Computed values

## NiPtPdMn (Pmmm, orthorhombic)
LAK results
magnetization M: 1.4 μB/atom

## Fe2Sr2OS2F2 (I4/mmm, tetragonal), ferromagnetic (101) sheets with alternating magnetization
LAK results
magnetization M: 0.0 μB/atom

## NiMoSi (F-43m, cubic)
GGA-PBE results
magnetization M: 0.5 μB/atom

## rock-salt CrN, -1% strain applied along the [111] axis
GGA-PBE results
remark: not the ground state
magnetization M: 1.2 μB/atom

## AlCr2As (P21, monoclinic)
GGA-PBE results
magnetization M: 0.2 μB/atom

## NiCrMgO4 (Pmmn, orthorhombic)
r²SCAN results
magnetization M: 0.6 μB/atom

## ScFeLa2O6 (P4/mmm, tetragonal)
r²SCAN results
magnetization M: 0.4 μB/atom

## MnTi2O4 (Fd-3m), +1.5% uniaxial strain along [110]
GGA-PBEsol results
magnetization M: 0.5 μB/atom

## RuCu3 (Fm-3m)
GGA-PBE results
magnetization M: 0.3 μB/atom

## MnCdTe2 (Cm, monoclinic), +3% strain applied along the [100] axis
GGA-PBEsol results
magnetization M: 0.0 μB/atom

## TiFeCsO4 (Imm2, orthorhombic)
r²SCAN results
magnetization M: 0.0 μB/atom

## AlTa8TiC6 (P-6m2, hexagonal)
GGA-PBEsol results
magnetization M: 0.0 μB/atom

## Sn2Mn3V3 (Pm, monoclinic), -1% strain applied along the [010] axis
GGA-PBE results
remark: doubtful
magnetization M: 0.6 μB/atom

## NiCo3Fe4 (Pmm2, orthorhombic)
GGA-PBE results
magnetization M: 1.9 μB/atom

## Fe5BeO8 (F-43m, cubic)
r²SCAN results
magnetization M: 1.0 μB/atom

## In2Eu4C (I41/amd, tetragonal)
PBE+U results
magnetization M: 4.1 μB/atom